Simulation summary

According to r2SCAN, tetragonal Sc$_{2}$MgSi$_{2}$ (space group P4/mbm) has an enthalpy of formation of -0.72 eV/atom.

According to r2SCAN, hexagonal LiBeP (space group P6$_{3}$/mmc) has an enthalpy of formation of -0.07 eV/atom.

According to HSE06, MgLaCuGa (space group F-43m) has an enthalpy of formation of -0.38 eV/atom.

According to MACE-MPA-0 (machine-learned potential), monoclinic Sc$_{3}$Al$_{3}$PNO$_{6}$ (space group Cm) has an enthalpy of formation of -2.58 eV/atom.